Calculated properties

GFN1-xTB (tight binding) run on rocksalt InN (space group Fm-3m), started as rocksalt finished: energy relative to zinc blende = 134.1 meV per atom
optB88-vdW run on PtS2 (space group P63/mmc) finished: density of states within about 0.2 eV of the Fermi energy = 0.678 states/eV per atom, relative energy (octahedral 1T polymorph taken as zero) = 565.2 meV per atom